With HSE, we obtain for Nb$_8$Ru(101) (space group I4/mmm) (9.2 Å thick film) an average DOS within approximately ±0.2 eV of the Fermi level of 0.733 states/eV per atom. With BEEF-vdW, we obtain for Nb$_2$Ru$_6$B(111) (space group Fm$\bar{3}$m) (9.1 Å thick film) an average DOS within approximately ±0.2 eV of the Fermi level of 1.094 states/eV per atom. Calculations on NiAu$_2$Zn$_3$(101) (space group P4/mmm) (8.6 Å thick film) with r2SCAN+rVV10 yield an average DOS within approximately ±0.2 eV of the Fermi level of 0.291 states/eV per atom. Calculations on FeCo5 (space group P4/mmm) with r²SCAN yield an average DOS within approximately ±0.2 eV of the Fermi level of 0.648 states/eV per atom, a spin polarization ratio near the Fermi energy of -63.37 % and a largest local spin magnetic moment μ$_{spin}$ of 2.770 μB. Calculations on YSc$_2$S$_3$ (space group P$\bar{3}$m1) with GGA-PBEsol yield an average DOS within approximately ±0.2 eV of the Fermi level of 0.465 states/eV per atom, an arithmetic mean of the Voigt and Reuss shear moduli of 55.57 GPa, an E$_{Hill}$ of 142.2 GPa, a stiffness matrix element C11 of 177.6 GPa, a stiffness matrix element C12 of 56.71 GPa and a stiffness matrix element C13 of 87.16 GPa. With r²SCAN, we obtain for HfZrMo(100) (space group I4mm) (5.0 Å thick film) an average DOS within approximately ±0.2 eV of the Fermi level of 1.241 states/eV per atom. Calculations on Cu$_3$Sn(0001) (space group P6$_3$/mmc) (8.5 Å thick film) with r²SCAN yield an average DOS within approximately ±0.2 eV of the Fermi level of 0.270 states/eV per atom. Calculations on a (100)-oriented slab of Pt$_4$Ni$_5$ (around 8 Å thick, {110} surface in the parent cubic setting, substitutional Cu on the outermost Ni sites) with r²SCAN yield an average DOS within approximately ±0.2 eV of the Fermi level of 0.792 states/eV per atom, a spin polarization ratio near the Fermi energy of -38.20 % and a largest local spin magnetic moment μ$_{spin}$ of 0.942 μB.